Computed values

formula; space group; case; theory; remark; threshold H ion energy for any lasting displacement damage [eV]; threshold He ion energy for any lasting displacement damage [eV]; threshold B ion energy for any lasting displacement damage [eV]; threshold F ion energy for any lasting displacement damage [eV]; threshold Ar ion energy for any lasting displacement damage [eV]; threshold As ion energy for any lasting displacement damage [eV]
AlSb; F-43m; recoiling Sb atom, bonded to 4 Al, 144-atom cell at 0 K, kicked along [-0.2 -1 -0.57], 29° from pointing at a bonded neighbour, on a line that passes 1.3 Å from the Al atom 2.3 Å ahead; r²SCAN molecular dynamics; "not checked against measurements; from the kinematics of one head-on collision with a free atom"; 503; 133; 54.7; 35.1; 22.0; 17.4
InGaZnO₄ (IGZO); -; O primary knock-on atom (PKA), layered, Ga/Zn-ordered structure, axes b < a < c, bonded to 3 In and 1 Zn, 182-atom cell at 0 K, kicked along [-0.74 1 -0.52], 51° from pointing at a bonded neighbour, on a line that passes 0.7 Å from the Ga atom 3.8 Å ahead; r²SCAN molecular dynamics; "this method missed its lab check in oxides; may be off, as a trajectory didn't conserve energy well; may depend on the k-points and the cell's size; from the kinematics of one head-on collision with a free atom"; 73.5; 25.6; 17.0; 16.5; 20.1; 28.3
MoS₂ (molybdenum disulfide); -; S primary knock-on atom (PKA), 2H polytype, bonded to 3 Mo, 150-atom cell at 0 K, at r2SCAN+rVV10's lattice, kicked about 3° off the line of one of its bonds, away from that neighbour, 98° from pointing at a bonded neighbour, 133° from the c axis, on a line that passes 0.2 Å from the S atom 4.8 Å ahead; r²SCAN molecular dynamics; "not checked against measurements; from the kinematics of one head-on collision with a free atom"; 73.5; 22.0; 11.5; 9.30; 8.80; 10.4
BN (boron nitride); F4̄3m; B primary knock-on atom (PKA), bonded to 4 N, 184-atom cell at 0 K, kicked about 3° off [110], 38° from pointing at a bonded neighbour, on a line that passes 0.1 Å from the B atom 2.5 Å ahead; r²SCAN molecular dynamics; "not checked against measurements; the damage lies in a narrow window, as a stronger kick left none; from the kinematics of one head-on collision with a free atom"; 83.3; 33.0; 26.0; 28.1; 38.8; 59.0
WS₂ (tungsten disulfide); -; W primary knock-on atom (PKA), 2H polytype, bonded to 6 S, 150-atom cell at 0 K, at r2SCAN+rVV10's lattice, kicked along [-0.32 1 -0.68 -0.47], 16° from pointing at a bonded neighbour, on a line that passes 0.7 Å from the S atom 2.3 Å ahead; r²SCAN molecular dynamics; "not checked against measurements; from the kinematics of one head-on collision with a free atom"; 830; 216; 85.8; 53.0; 30.7; 21.9